{"compound": "GaAl₅P₃As₃", "space_group": "Pm", "system": "neutral As-site vacancy (site 1 of 3), 24-atom cell", "method": "DFT (PBEsol)", "calculated energy separation between the highest filled and lowest empty states [eV]": 0.000}